Simulation summary

## Cs2Pd2PtSe4 (Fmmm), biaxial ε_∥ = +1.5%, (010) plane
r2SCAN+D3(BJ) results
calculated E_g (direct): 1.384 eV

## Ba2ZnH6 (P-3m1), biaxial ε_∥ = +1.2%, (0001) plane
HSE06 results
calculated E_g: 2.43 eV

## ordered Sn0.1Ge0.3Si0.6 (R3m), biaxial ε_∥ = -1.2%, (0001) plane
r2SCAN results
ε_⊥ (normal to the (0001) plane): 0.472 %

## CoRu7 (Fm-3m)
HSE06 results
mean atomic volume: 12.9 Å3/atom

## chalcopyrite silver thioaluminate (I-42d), biaxial ε_∥ = -1.2%, (110) plane
PBEsol results
minimum optical phonon frequency ω_min at the Γ point (imaginary modes negative): 30.36 1/cm

## CsAgCdO2 (C2/m)
MACE-MPA-0 (machine-learned potential) results
remark: without LO-TO splitting
highest phonon wavenumber at q = 0 (without LO–TO splitting): 383 1/cm

## HfAl5 (Cmmm), under uniaxial strain of +2% in the [001] direction
PET-OMat-S (machine-learned potential) results
mean atomic volume: 17.1 Å3/atom

## MoAl (P63/mmc)
r2SCAN results
density: 6.625 g/cm3
average nearest-neighbor distance: 2.756 Å
lattice parameter a: 2.832 Å
cell parameter along the c axis: 8.875 Å
⟨d⟩ from the Mo site to its 12 NNs: 2.794 Å

## In2Ge2ScGaTe6 (C2)
LDA results
mean atomic volume: 27.0 Å3/atom

## Ta2CrIr (P4/mmm)
BLYP results
mean atomic volume: 16.1 Å3/atom

## ordered Ta0.5Nb0.5SiP (P4mm)
PET-OMAD-S (machine-learned potential) results
C44: 97.49 GPa
Voigt-Reuss-Hill Poisson ratio ν_VRH: 0.232
longitudinal wave velocity of the polycrystalline aggregate: 6.595 km/s
transverse elastic wave velocity in the polycrystal: 3.895 km/s
elastic-constant Debye temperature T_D: 523.0 K

## rubidium hexachlorozirconate (R-3), biaxial ε_∥ = +3.6%, (11-20) plane
PET-MAD-S 1.6+D3(BJ) (machine-learned potential) results
remark: without LO-TO splitting
highest phonon wavenumber at q = 0 (without LO–TO splitting): 326 1/cm

## LiNi2Sb (Fm-3m)
HSE06 results
ΔE_f: -0.38 eV/atom

## MoV2TaC4 (R3m)
HISS results
calculated E_g: 0.00 eV

## Ti3MoC2As2 (P3m1)
HSE06 results
DOS within ~0.2 eV of E_F: 0.193 states/eV per atom

## NbIO4F2 (P1)
HSE06+D3(BJ) results
elastic-constant Debye temperature T_D: 308.7 K